Calculated properties

CaScHf2N4 in Imma was studied in PBEsol, where its bulk modulus B equals 213 GPa.

A neutral vacant Br site (VBr) in RbBrCl2 in P63/mmc, #194 (supercell size: 32 atoms, reference: pure elements) was studied in r²SCAN, where its E_form equals 1.67 eV.

Within PBEsol, the MgCe2Ni2 (1 0 0) surface in P4/mbm, #127 (11.2 Å thick film) is found to have a mean nearest-neighbour (NN) spacing of 2.678 Å, a slab thickness between the outermost nuclei of 9.838 Å and a shortest interatomic distance d_min of 2.567 Å.

Within PBEsol, the CaYCuTe3 (0 1 0) surface in P21/m, #11 (8.4 Å thick film) is found to have an electron affinity (EA) of 3.56 eV.

Hf2ZrNbN4 in P-6m2 was studied in PBEsol, where its bulk modulus B equals 288 GPa.

Within r²SCAN+rVV10, the (100) surface of In2Ga3Sb5 in I-4m2 (8.9 Å film) is found to have an electron affinity (EA) of 4.03 eV.

Co2Pt5Ni3 in C2/m was studied in PBEsol, where its total magnetic moment per atom equals 0.78 μB per atom.

Within PBE0, Cs2InBr3Cl2 in Cm, #8 is found to have a theoretical bandgap energy of 4.91 eV.

TaPtNiCu in I-4m2, #119 was studied in SevenNet-0 (machine-learned potential), where its min. optical phonon freq. at Γ (imag. as negative) equals 97.66 cm^-1.

The (001) surface of Li9BiSb2 in Immm (6.9 Å film) was studied in LAK (remark: doubtful: it includes the strain energy of another functional's geometry), where its surface energy σ equals 0.52 J/m2.

Within r²SCAN+rVV10, YCo4Sn6 in I-42m is found to have a N(E) within ~0.4 eV of E_F of 0.542 states/eV per atom.

silver(II) sulfate in I-4, #82 was studied in MS-PBEl, where its N(E) within ~0.2 eV of E_F equals 0.615 states/eV per atom.

Within r²SCAN, the (100) surface of LaGe in Cmcm (9.1 Å film) is found to have a mean nearest-neighbour (NN) spacing of 2.791 Å, a slab thickness between the outermost nuclei of 7.110 Å and a shortest interatomic distance d_min of 2.448 Å.

Within r²SCAN+SOC, the ZrIn2 (0 0 1) surface in I41/amd, #141 (13.6 Å thick film) is found to have a N(E) within ~0.2 eV of E_F of 0.367 states/eV per atom.

A neutral vacant Se site (VSe) (site 8 of 8) in Ta3WSe8 in Cm, #8 (supercell size: 36 atoms, reference: pure elements) was studied in optB88-vdW (remark: doubtful: it includes the strain energy of another functional's geometry), where its E_form equals 2.39 eV.

Within PBEsol, a neutral Zr vacancy in a sheet of ZrS2Br2 (30-atom cell) is found to have an electron affinity (EA) of 5.88 eV.